Simulation summary

PBEsol predicts that the (100) surface plane of PbSnS<sub>2</sub> (Pmmn, no. 59) (4.1-Å-thick slab) has a CBM depth below vacuum of 3.33 eV. r2SCAN+SOC predicts that Mo<sub>2</sub>ReSSe<sub>5</sub> (Cm, no. 8) (remark: doubtful: it includes the strain energy of another functional's geometry) has an E<sub>f</sub> of -0.57 eV atom⁻¹. HSE06 predicts that Ba<sub>2</sub>InTe<sub>4</sub> (P2<sub>1</sub>/m, no. 11) (remark: doubtful) has a DOS within ~0.4 eV of E<sub>F</sub> of 0.012 states/eV per atom. HSE06 predicts that a Sc-on-Y substitution in MgYAu<sub>4</sub>Zn<sub>2</sub> (R-3m, no. 166) (1-in-4 replacement) has a DOS within ~0.4 eV of E<sub>F</sub> of 0.301 states/eV per atom. r2SCAN-L predicts that HgZn<sub>2</sub>Te<sub>3</sub> (Cc, no. 9) has a m<sub>h</sub>* (harmonic average over directions) of 0.155 m_0. PBEsol predicts that Hf<sub>3</sub>SnO<sub>8</sub> (P2, no. 3) has an average volume per atom of 12.0 Å³ per atom. MACE-MPA-0 (machine-learned potential) gives TiVC (I-42d) a lowest zone-center optical phonon frequency (negative if imaginary) of 32.68 cm^-1. SOGGA predicts that Hf<sub>5</sub>RhSb<sub>2</sub> (I4/mcm, no. 140) has a DOS within ~0.4 eV of E<sub>F</sub> of 0.983 states/eV per atom. MACE-MPA-0 (machine-learned potential) predicts that Y<sub>2</sub>Cu<sub>2</sub>Ga (C2/c, no. 15) has a lowest zone-center optical phonon frequency (negative if imaginary) of 70.52 cm^-1. PBEsol gives the (11-20) surface plane of HfPd<sub>4</sub>Al<sub>3</sub> (R-3m, no. 166) (11.0-Å-thick slab) a surface energy σ of 1.45 J m-2. rVV10 gives TiIrAl2 (I-4m2) (remark: doubtful: it includes the strain energy of another functional's geometry) an E<sub>f</sub> of -0.63 eV atom⁻¹. rMS-RPBEl predicts that Te substituting for I in Na4OI2 (I4/mmm) (1 in 10) has a net spin magnetisation per cell of 1 μ_B and a highest spin magnetic moment among all atomic sites of 0.150 μ_B. PBEsol gives an Ag-on-Na substitution in KNaOsCl<sub>6</sub> (P312, no. 149) (1-in-6 replacement) a net spin magnetisation per cell of 12 μ_B and a highest spin magnetic moment among all atomic sites of 1.211 μ_B. HSE06 predicts that a Sc-on-Sn substitution in ZnSnBi<sub>2</sub> (I-42d, no. 122) (1-in-8 replacement) has a DOS within ~0.4 eV of E<sub>F</sub> of 0.187 states/eV per atom. PBEsol predicts that the (010) surface plane of CoTi<sub>2</sub>S<sub>4</sub> (C2/m, no. 12) (8.3-Å-thick slab) (remark: doubtful) has a surface energy σ of 1.03 J m-2. HSE06 predicts that RbLiSnCl<sub>6</sub> (P312, no. 149) has a calculated smallest direct gap of 4.515 eV. vdW-DF3-opt1 predicts that the (010) surface plane of Ca<sub>2</sub>AuGe<sub>2</sub> (C2/m, no. 12) (8.9-Å-thick slab) (remark: doubtful: it includes the strain energy of another functional's geometry) has a surface energy σ of 1.14 J m-2. r2SCAN predicts that a neutral S vacancy (next to 1 Bi, 2 In and 1 Zn) in ZnBiInS4 (Imma) (28-atom cell) has an average outward displacement of the defect's nearest neighbors of 0.117 Å and a largest displacement of a host atom of 1.501 Å. PET-OMAD-S+D3(BJ) (machine-learned potential) gives NaLuSO (Fdd2, no. 43) (remark: doubtful: the cell's symmetry or starting geometry may have kept it from a lower structure) an energy relative to the composition-weighted average of NaLuO<sub>2</sub> and NaLuS<sub>2</sub> in their I41/amd forms of 78.74 meV per atom. r2SCAN predicts that a neutral O interstitial in PdAu<sub>6</sub>Cu (P4/mmm, no. 123) (pure-element reservoirs, 32-atom supercell) has a defect formation enthalpy ΔH<sub>f</sub> of 1.07 eV. PBEsol predicts that a neutral Pt monovacancy in MgPt<sub>2</sub>Ga (P6<sub>3</sub>/mmc, no. 194) (pure-element reservoirs, 32-atom supercell) has a defect formation enthalpy ΔH<sub>f</sub> of 1.30 eV. HSE06 gives the (110) surface plane of Fe<sub>5</sub>WSi<sub>4</sub> (P4/mmm, no. 123) (5.8-Å-thick slab) an E<sub>vac</sub> − E<sub>F</sub> of 4.76 eV. PBEsol predicts that the (11-20) surface plane of Mn<sub>4</sub>AlSnC<sub>2</sub> (P-6m2, no. 187) (4.4-Å-thick slab) (remark: not the ground state) has an E<sub>vac</sub> − E<sub>F</sub> of 4.29 eV. r2SCAN+SOC predicts that a neutral La-on-Au antisite in La3Rh7Au2 (C2/m) (36-atom cell) has a DOS within ~0.4 eV of E<sub>F</sub> of 0.660 states/eV per atom. r2SCAN+SOC gives TaMoN (P4/nmm, no. 129) a DOS within ~0.4 eV of E<sub>F</sub> of 0.264 states/eV per atom. r2SCAN gives the (101) surface plane of Fe<sub>3</sub>B<sub>2</sub> (P4/mbm, no. 127) (6.3-Å-thick slab) (remark: doubtful) a surface energy σ of 2.99 J m-2. MACE-MPA-0 (machine-learned potential) gives the (100) surface plane of Si<sub>2</sub>CGe (C2, no. 5) (17.2-Å-thick slab) a surface energy σ of 0.94 J m-2. r2SCAN+D3(BJ) predicts that the (100) surface plane of YPd<sub>7</sub>Si<sub>2</sub> (I4/mmm, no. 139) (4.0-Å-thick slab) has an E<sub>vac</sub> − E<sub>F</sub> of 4.21 eV. r2SCAN gives a Li-on-Ni substitution in RuPtNi<sub>2</sub>Si<sub>8</sub> (P-1, no. 2) (1-in-6 replacement) a lattice parameter along the a axis of 3.974 Å, a length of lattice vector b of 6.806 Å, a lattice constant c of 6.735 Å, an avg. dopant–NN distance (8 neighbors) of 2.506 Å and a relative change in mean atomic volume of 1.567 %. r2SCAN+SOC predicts that the (001) surface plane of Mo<sub>2</sub>BC (Cmcm, no. 63) (9.1-Å-thick slab) (remark: doubtful: it includes the strain energy of another functional's geometry) has a surface energy σ of 3.07 J m-2. EV93 gives the (010) surface plane of La<sub>3</sub>RuSn (P2<sub>1</sub>/m, no. 11) (7.2-Å-thick slab) a DOS within ~0.2 eV of E<sub>F</sub> of 0.836 states/eV per atom. r2SCAN gives the (11-20) surface plane of La<sub>3</sub>BiS<sub>2</sub> (P-3m1, no. 164) (6.4-Å-thick slab) a DOS within ~0.2 eV of E<sub>F</sub> of 0.445 states/eV per atom.